First-principles data

With r²SCAN, we obtain for Zr3ZnAl3 intermetallic (C2/m, monoclinic) a density of electronic states at ε_F of 0.54 per eV per atom.